Calculated properties

- CHC(ads) → C2(ads) + H(ads) on Ru(0001) at an O precoverage of 3.9 nm⁻², cell cross-section 1.02 nm^2: rev-vdW-DF2 (remark: the layer rearranges into a higher form than its reference, and a lower one may exist) C-H separation at the saddle point for the dissociating bond 1.61 Å, imaginary frequency of the transition state (magnitude, rigid slab) 972 cm^-1, net Bader charge of the adsorbate at the transition state -0.85 e, zero-point vibrational energy correction to the forward reaction barrier -0.16 eV